1. orthorhombic lutetium monosilicide (No. 63), off-center N_Si: LAK + defect scattering theory (remark: not checked against measurements) Tr(Δρ_0)/(3c) (c → 0) 59.7 μΩ cm per at.%
2. cubic tungsten (No. 229), As substitutional: LAK + defect scattering theory (remark: spin-orbit coupling would change it) dilute-limit defect resistivity per at.% 12.3 μΩ cm per at.%
3. rhombohedral calcium disilicide (No. 166), C atom occupying a Si lattice site, Wyckoff 6c site of Si, shortest interatomic distance 2.43 Å (to Si): LAK + defect scattering theory (remark: not checked against measurements) Tr(Δρ_0)/(3c) (c → 0) 12.5 μΩ cm per at.%
4. orthorhombic hafnium disilicide (No. 63), Si self-interstitial: LAK + defect scattering theory (remark: not checked against measurements; another form has nearly the same energy) Tr(Δρ_0)/(3c) (c → 0) 57.1 μΩ cm per at.%
5. cubic molybdenum (No. 229), off-center F_Mo: r²SCAN + defect scattering theory dilute-limit defect resistivity per at.% 10.4 μΩ cm per at.%
6. monoclinic AlCu (No. 12), Cu vacancy, 2a sublattice of Cu, cell setting with β = 125°: RPBE + defect scattering theory (remark: not checked against measurements) Tr(Δρ_0)/(3c) (c → 0) 3.24 μΩ cm per at.%
7. orthorhombic AlHf (No. 63), Hf-on-Al antisite defect: PBEsol + defect scattering theory (remark: not checked against measurements) Tr(Δρ_0)/(3c) (c → 0) 34.5 μΩ cm per at.%
8. TiSi2 (Cmcm), Pt on Si's site, the 4c Si site whose nearest neighbor is Si at 2.51 Å: PBEsol + defect scattering theory (remark: not checked against measurements) Tr(Δρ_0)/(3c) (c → 0) 56.0 μΩ cm per at.%